First-principles data

Calculations on ordered Si0.5Ge0.25Sn0.25 (010) (Cm) (7.7 Å thick) with revPBE yield a density of states within about 0.2 eV of the Fermi level of 0.355 states/eV per atom.
With LDA+SOC, we obtain for an atomically thin sheet of 1T-tantalum(IV) sulfide (thickness of 4 layers) a density of states within about 0.2 eV of the Fermi level of 0.494 states/eV per atom.
Calculations on B19 PtTi (100) (Pmma) (13.7 Å thick) with r²SCAN yield a density of states within about 0.2 eV of the Fermi level of 0.822 states/eV per atom.
With GGA-PBE, we obtain for C49 titanium disilicide a density of states within about 0.2 eV of the Fermi level of 0.264 states/eV per atom.
Calculations on molybdenum rhenium sulfide (MoReS4) (Pm) with PBE+D3(BJ) yield a density of states within about 0.2 eV of the Fermi level of 0.469 states/eV per atom.
With GGA-PBE, we obtain for GST-124 (10-11) (R-3m) (7.3 Å thick) a density of states within about 0.2 eV of the Fermi level of 0.483 states/eV per atom.
Calculations on the (111) surface of Au (Fm-3m) (16.5 Å film) with GGA-PBEsol yield a density of states within about 0.2 eV of the Fermi level of 0.301 states/eV per atom.
Calculations on Cu3Au-type LiAu3 (111) (6.9 Å thick) with GGA-PBEsol (remark: doubtful) yield a density of states within about 0.2 eV of the Fermi level of 0.411 states/eV per atom.
With GGA-PBE, we obtain for a (100) film of CoFe (about 8 Å thick, with Mn for the outermost Fe) a density of states within about 0.2 eV of the Fermi level of 0.860 states/eV per atom and a largest spin moment on one atom of 3.772 μB.
Calculations on PtSi2C2Sn (010) (Imm2) (9.7 Å thick) with GGA-PBE yield a density of states within about 0.2 eV of the Fermi level of 0.145 states/eV per atom.
Calculations on NbW intermetallic (Cmmm) with GGA-PBE yield a density of states within about 0.2 eV of the Fermi level of 0.663 states/eV per atom and a mean Fermi velocity of 7.110 10⁵ m/s.
With GGA-PBEsol, we obtain for ordered Hf0.5Ti0.5Si (P2_1/m) a density of states within about 0.2 eV of the Fermi level of 0.272 states/eV per atom.